formula; space group; method; result
AgLi2NaI4; I-42m; PBEsol+D3(BJ); hole effective mass (harmonic mean over directions) 1.027 m_0
Zn4MgSe4Te; Imm2; PBEsol; "hole effective mass (harmonic mean over directions) 0.610 m_0; G_Hill 22.85 GPa; E_VRH 60.53 GPa; Hill-averaged Poisson ratio 0.325; polycrystalline longitudinal sound velocity 4.195 km s⁻¹"